Simulation summary

DFT (PBEsol) run on Sr2IrAuC in #123, silicon at the carbon position (Si_C), sublattice concentration 1/6 finished: substitution energy = 1.21 eV
DFT (LDA) run on MnSeTe in #156, 2D form, thickness of 2 layers (remark: doubtful) finished: work function = 4.71 eV
DFT (PBEsol) run on In3AlO6 in R-3 finished: calculated widest gap near the Fermi level = 1.756 eV, calculated gap between filled and empty levels = 1.756 eV
HSEsol run on Nb3Ni in Pm-3n, neutral Nb-on-Ni antisite, 32-atom cell finished: density of states within about 0.4 eV of the Fermi level = 0.759 states/eV per atom
hybrid DFT (HSE06) run on CuNb2O6 in #2, gold at the copper position (Au_Cu), sublattice concentration 1/4 (remark: not the ground state; doubtful) finished: calculated widest gap near the Fermi level = 2.001 eV; vs measured: CuNb2O6 (phase not stated): band gap = 1.9 eV (powder, p-type, solution combustion synthesis, calcined at 600 C)
DFT (PBEsol) run on Sc8SnSb5 in #82, lead at the antimony position (Pb_Sb) (site 1 of 2), sublattice concentration 1/10 finished: density of states within about 0.4 eV of the Fermi level = 0.896 states/eV per atom
DFT (r2SCAN) run on Ti3Ni4Ge2Si2 in #12 finished: calculated gap between filled and empty levels = 0.000 eV
DFT (LDA) run on α-Sn in Fd-3m, Pt substituting for Sn, 1 in 32 (remark: doubtful: it includes the strain energy of another functional's geometry) finished: substitution energy = 0.47 eV
r2SCAN+rVV10 run on ordered Ga0.25Al0.75N in #115, neutral missing aluminum atom (V_Al) (site 2 of 2), 32-atom supercell, referenced to the pure elements finished: formation energy = 9.06 eV
r2SCAN+SOC run on CaPtAuAl2 in #129 (remark: doubtful: it includes the strain energy of another functional's geometry) finished: formation energy = -0.90 eV per atom
r2SCAN+D3(BJ)-ATM run on YLu2ScO6 in R3, neutral Lu vacancy (site 1 of 2), 30-atom cell finished: net spin moment of the cell = 3 μB, largest spin moment on one atom = 0.837 μB
hybrid DFT (HSE06) run on Pt3Cu2 in P4/m, (110) surface, 17.2 Å film finished: calculated band gap = 0.00 eV
PBEsol+DMFT run on cubic BaFeO3, antimony at the iron position (Sb_Fe), sublattice concentration 1/7 finished: largest lasting moment of a d shell in the paramagnet = 3.948 μB, largest instantaneous moment of a d shell = 4.080 μB
r2SCAN+SOC run on TiV2Mo in #225, (110) facet, film 4.3 angstroms in thickness (remark: doubtful: it includes the strain energy of another functional's geometry) finished: surface energy = 2.38 J/m²
DFT (r2SCAN) run on IrPtGe4 in I41/amd, (110) surface, 8.4 Å film finished: surface energy = 1.04 J/m²
PET-OMAD-S (machine-learned potential) run on NbTi2C3 in #164, neutral missing titanium atom (V_Ti), 24-atom supercell, referenced to the pure elements finished: formation energy = 8.06 eV